| crystal | symmetry | method | result |
|---|---|---|---|
| MgCuGa2 | Cmcm | r²SCAN | ε_2^inter(0.5 eV) 24; ε_2^inter(0.75 eV) 33; ε_2^inter(1 eV) 44; ε_2^inter(1.25 eV) 44; ε_2^inter(1.5 eV) 38; ε_2^inter(2 eV) 32 |
| La3Ni2Sn7 | Cmmm | r²SCAN | ε_2^inter(3 eV) 16; ε_2^inter(5 eV) 8.0 |
| La3Ru2Cu4 | C2/m | r²SCAN | ε_2^inter(0.5 eV) 47; ε_2^inter(0.75 eV) 33; ε_2^inter(1 eV) 32; ε_2^inter(1.25 eV) 32; ε_2^inter(1.5 eV) 34; ε_2^inter(2 eV) 27 |
| Ti6NbIr5 | Cmmm | r²SCAN | ε_2^inter(0.5 eV) 52; ε_2^inter(0.75 eV) 44; ε_2^inter(1 eV) 37; ε_2^inter(1.25 eV) 37; ε_2^inter(1.5 eV) 37; ε_2^inter(2 eV) 37 |
| Pd3Ga7 | Im-3m | r²SCAN | ε_2^inter(0.5 eV) 38; ε_2^inter(0.75 eV) 36; ε_2^inter(1 eV) 31; ε_2^inter(1.25 eV) 42; ε_2^inter(1.5 eV) 35; ε_2^inter(2 eV) 28 |
| SrCaGaAl | Amm2 | r²SCAN | ε_2^inter(3 eV) 7.2; ε_2^inter(5 eV) 5.2 |
| ordered Ta0.5Nb2.5Ru | I4/mmm | r²SCAN | ε_2^inter(3 eV) 16; ε_2^inter(5 eV) 16 |
| Pd6AuSn | C2/m | r²SCAN | ε_2^inter(0.5 eV) 53; ε_2^inter(0.75 eV) 41; ε_2^inter(1 eV) 33; ε_2^inter(1.25 eV) 29; ε_2^inter(1.5 eV) 26; ε_2^inter(2 eV) 19 |
| ScPd15Zn4 | P4/mmm | r²SCAN | ε_2^inter(3 eV) 12; ε_2^inter(5 eV) 5.8 |
| Ca2Ag6Sn | C2/m | r²SCAN | ε_2^inter(3 eV) 5.5; ε_2^inter(5 eV) 4.5 |
| As8Se3 | R-3m | r2SCAN+rVV10 | ε_2^inter(0.5 eV) 22; ε_2^inter(0.75 eV) 17; ε_2^inter(1 eV) 17; ε_2^inter(1.25 eV) 18; ε_2^inter(1.5 eV) 21; ε_2^inter(2 eV) 31 |
| LiSr2InGe2 | Pnma | r²SCAN | ε_2^inter(3 eV) 17; ε_2^inter(5 eV) 4.6 |
| Mg3AuZn2 | Cmmm | r²SCAN | ε_2^inter(0.5 eV) 76; ε_2^inter(0.75 eV) 54; ε_2^inter(1 eV) 63; ε_2^inter(1.25 eV) 55; ε_2^inter(1.5 eV) 29; ε_2^inter(2 eV) 9.9 |
| MgAu7 | I4/mmm | r²SCAN | ε_2^inter(0.5 eV) 61; ε_2^inter(0.75 eV) 70; ε_2^inter(1 eV) 30; ε_2^inter(1.25 eV) 16; ε_2^inter(1.5 eV) 8.7; ε_2^inter(2 eV) 3.6 |
| TiIrPtAl | I-4m2 | r²SCAN | ε_2^inter(0.5 eV) 34; ε_2^inter(0.75 eV) 31; ε_2^inter(1 eV) 34; ε_2^inter(1.25 eV) 30; ε_2^inter(1.5 eV) 22; ε_2^inter(2 eV) 22 |
| V3Cu2 | I4/mmm | r²SCAN | ε_2^inter(0.5 eV) 66; ε_2^inter(0.75 eV) 40; ε_2^inter(1 eV) 43; ε_2^inter(1.25 eV) 42; ε_2^inter(1.5 eV) 33; ε_2^inter(2 eV) 29 |